r2SCAN molecular dynamics run on rearranged form of amorphous SiO2 with F, one impact of a neutral 5 eV Cl atom, incident along the normal, on a line that passes 0.56 Å from F 1.4 Å below the top and 0.92 Å from Si 2.3 Å below the top, slab at 0 K, depths below the host's highest atom, negative above it (remark: one trajectory, not a mean; a learned potential made the glass) finished: depth of the projectile at t = 1.3 fs = -1.83 Å, depth of the projectile at t = 13.3 fs = -1.20 Å, depth of the projectile at t = 25.5 fs = -0.57 Å, depth of the projectile at t = 36.1 fs = -0.14 Å, depth of the projectile at t = 44.8 fs = 0.06 Å, depth of the projectile at t = 82.2 fs = 0.64 Å
r²SCAN run on rhombohedral lanthanum aluminium oxide (R3̄c), boron at the oxygen position (remark: the spin is unsure) finished: μ_B in the PAW sphere at defect charge state q = +2 = 0.30 Bohr magnetons, μ_B in the PAW sphere at defect charge state q = -1 = 0.58 Bohr magnetons, μ_B in the PAW sphere at defect charge state q = -2 = 0.28 Bohr magnetons
HSE06 on r2SCAN geometries run on amorphous InGaZnO_x (In/Ga/Zn molar ratio 3/2/1), O atom (bonded to 3 In; 3.19 Å from the defect) at interstitial H (charge -1; as H on metal; nearest metals Zn at 1.7 Å, In at 2.0 Å, Ga at 3.0 Å, In at 3.3 Å and Zn at 3.4 Å) (remark: such values missed their lab check; a learned potential made the glass; usually not the lowest form at this charge; includes a lasting rearrangement of the glass) finished: ¹⁷O quadrupole coupling C_Q (eQV_zz/h) = 6.06 MHz
HSE run on GaP (gallium monophosphide), nickel at the gallium position, overall spin moment 2 μB when the defect charge is -1, 1 μB when it is -2 (remark: such energies were too low in their lab check) finished: E_em^vert (e⁻ capture, initial q = -1) = 0.46 eV, E_abs for electron photoemission to the conduction band from q = -2 (vertical) = 0.80 eV, vertical emission energy for radiative hole capture at charge state -2 = 1.46 eV, vertical valence-band-to-defect transition energy, initial charge -1 = 1.79 eV
BEEF-vdW on rev-vdW-DF2 geometries run on (111) face of bare rhodium, ordered monolayer of C6H6O (R-OH → RO* + ½ H2, R = phenyl), packing density 4.02 molecules/nm², 2 per supercell (remark: not checked against measurements) finished: WF of the uncoated surface = 5.36 eV
r2SCAN ΔSCF on r2SCAN+rVV10 geometries run on clean (111) surface of platinum, O atom (bonded to H and C) of intact adsorbed HCOOH, at a coverage of 0.94/nm² finished: O 1s core-level binding energy relative to E_F (calibrated against one experimental peak) = 533.06 eV
ωB97M-V//ωB97X-D3(BJ) run on gas-phase ion-pair formation e⁻ + LaH(OiPr)2 → La(OiPr)2⁺ + H⁻ + e⁻ (remark: not checked against measurements) finished: E_th (thermochemical, 0 K) = 6.75 eV
HSE06 on r2SCAN geometries run on amorphous In-Ga-Zn oxide (In:Ga:Zn = 3:1:1), In atom (bonded to 5 O at 2.14 to 2.20 Å), defect-free, quenched sample 5 (remark: such values missed their lab check, which had only other elements; a learned potential made the glass) finished: quadrupole coupling constant C_Q of ¹¹⁵In = 216 MHz
RPBE//rev-vdW-DF2 run on reaction Si2H6* → SiH3SiH2* + H* on Si-terminated MnP-type RhSi(011) (axes b < a < c) precovered with 4.4 PF3 per nm², 1.58 nm² surface supercell (remark: any barrier to entering the layer is left out) finished: apparent activation barrier, referenced to the gas-phase reactant = 1.02 eV
r2SCAN+rVV10 run on a 6-layer stack of WS2 in AbA BcB CaC AbA CaC AbA stacking, sites lettered from the bottom, anions in capitals finished: separation of the closest atomic planes of layers 1 and 2 (numbered bottom to top) = 3.131 Å, separation of the closest atomic planes of layers 2 and 3 (numbered bottom to top) = 3.119 Å, separation of the closest atomic planes of layers 3 and 4 (numbered bottom to top) = 3.118 Å, separation of the closest atomic planes of layers 4 and 5 (numbered bottom to top) = 3.120 Å, separation of the closest atomic planes of layers 5 and 6 (numbered bottom to top) = 3.131 Å
GGA-PBEsol run on migration of magnesium in the plane of the coincidence interface between Cu(111) and the Ti-terminated (111) face of TiN, periodic interface cell with 4:3 surface cells, 30° between the lattices, TiN strain -2.4% × -2.4% (remark: the same calculation in r2SCAN missed its lab check; an idealized interface) finished: ΔE_seg (reference: most stable solute site in bulk Cu, negative = segregation favored) = -0.02 eV
r²SCAN run on Pd₂Si (dipalladium silicide) (P6̄2m), sodium at the palladium position, most stable of the symmetry-inequivalent sites (remark: not checked against measurements) finished: dissolution energy of Na with elemental bulk Na and Pd as reference states = 0.89 eV